Simulation summary

According to r²SCAN, a zinc substitutional on silicon in 4H-silicon carbide (P6₃mc, No. 186) (polytype: 4H, site: Si (hexagonal), charge: -1, unpaired electrons: 1) (remark: rough, as its electronic state depends on the k-points) has a displacement of Zn from the lattice site of 0.07 Å.